Simulation summary

formula; symmetry; theory; remark; volume [Å³ per atom]
HgMnAl₄Se₈; #216; PET-OMat-S (machine-learned potential); not the ground state; 23.1